First-principles data

With DFT-r2SCAN, we obtain for Cu4Au5Ge (P4/mmm) (remark: without LO-TO splitting) a top optical phonon of 176 cm⁻¹.
With PET-OMAD-S (machine-learned potential), we obtain for Sn8AgPd2 (C2/m) (remark: without LO-TO splitting) a top optical phonon of 171 cm⁻¹.
Calculations on Mo5V2 (C2/m) with DFT-PBEsol (remark: without LO-TO splitting) yield a top optical phonon of 302 cm⁻¹.
Calculations on AuNbZr2 (P4/mmm) with DFT-PBEsol (remark: without LO-TO splitting) yield a top optical phonon of 205 cm⁻¹.
Calculations on CdPb2Se3 (P-3m1) with PET-OMat-S (machine-learned potential) (remark: without LO-TO splitting) yield a top optical phonon of 148 cm⁻¹.
With DFT-PBEsol, we obtain for Zn2Ag3Sc (P63/mmc) (remark: without LO-TO splitting) a top optical phonon of 214 cm⁻¹.
With DFT-PBEsol, we obtain for SnV8 (I4/mmm) (remark: without LO-TO splitting) a top optical phonon of 341 cm⁻¹.
Calculations on Ta3HfSi2 (Fmm2) with PET-OMAD-S (machine-learned potential) (remark: without LO-TO splitting) yield a top optical phonon of 391 cm⁻¹.
Calculations on InAg3Au (R3m) with DFT-PBEsol (remark: without LO-TO splitting) yield a top optical phonon of 166 cm⁻¹.
Calculations on Cs4PtO4 (C2/m) with MACE-MPA-0 (machine-learned potential) (remark: without LO-TO splitting) yield a top optical phonon of 615 cm⁻¹.
Calculations on Mo4W8V (R-3m) with DFT-PBEsol (remark: without LO-TO splitting) yield a top optical phonon of 284 cm⁻¹.
Calculations on Zn2Ag2SrBa (P-3m1) with DFT-PBEsol (remark: without LO-TO splitting) yield a top optical phonon of 149 cm⁻¹.
Calculations on Cu4Au5Mg (P4/mmm) with PET-OMat-S (machine-learned potential) (remark: without LO-TO splitting) yield a top optical phonon of 242 cm⁻¹.
With MACE-MPA-0 (machine-learned potential), we obtain for Rh2HfY2 (P4/mbm) (remark: without LO-TO splitting) a top optical phonon of 167 cm⁻¹.
Calculations on ordered Hf0.5Zr1.5N (Amm2) with DFT-PBEsol (remark: without LO-TO splitting) yield a top optical phonon of 559 cm⁻¹.
Calculations on TaW5 (C2/m) with EAM (force field) (remark: without LO-TO splitting) yield a top optical phonon of 226 cm⁻¹.